GGA-PBE run on Co1 Ge2 Pt3 Si2 (Pm, monoclinic) finished: avg. NN distance at the Co site (10 neighbors) = 2.618 angstrom
GGA-PBEsol run on PtCoNi2Si4 (Pm) finished: avg. NN distance at the Co site (10 neighbors) = 2.500 angstrom